[DFT-r2SCAN] ScFeB4(100) slab in Pbam, outermost layer B (out of ScFeB), subsurface B, ScFe (out of ScFeB) and B: work function = 4.72 eV
[DFT-r2SCAN] PrGaO3 in Pnma, (100) surface, ending in 2 O over Pr: surface energy = 1.43 J/m2
[r²SCAN+rVV10 with HSE06 band edges] O1-nickel dioxide, point defect C_O (remark: further charges may be stable): unpaired electrons (charge 0) = 0.00, unpaired electrons (charge -1) = 1
[DFT-r2SCAN] Sc2Zr2O7(001) slab in C2/m, outermost layer half a layer of Sc, subsurface 2 O, from the bulk band edges: ionization energy = 6.68 eV
[DFT-HSE06] baddeleyite-type TiO2 in P21/c, Ga on Ti's site: transition level above valence band (+1/0) = 0.52 eV, transition level below conduction band (+1/0) = 3.31 eV, transition level above valence band (0/-1) = 0.58 eV, transition level below conduction band (0/-1) = 3.25 eV
[r²SCAN with HSE06 band edges] SrBiO2Br in Cmcm, Sr vacancy: emission width at 300 K (electron capture at charge -1) = 0.72 eV
[DFT-r2SCAN] (Ga0.625Sb0.375)2O3 in C2/m, random solid solution (remark: The cell didn't keep the structure that is given, since its atoms moved up to 1.7 Å from their sites, so its values are those of a distorted form): mixing energy = 69.9 meV/atom, interaction parameter = 0.745 eV per shared site, density = 5.83 g/cm³, volume above Vegard's law = 3.6 %
[RPA+ on r²SCAN's orbitals] zirconia, B_i migration, monoclinic, q = +3 (remark: this method missed its lab check): migration barrier (along [0 0 1]) = 0.59 eV